First-principles data

hybrid DFT (HSE06) gives Mn3Cu5 (P2/m) a calculated band gap of 0.00 eV. HSE03 gives Ti2ScN3 (No. 164) a volume per atom of 9.9 Å³ per atom.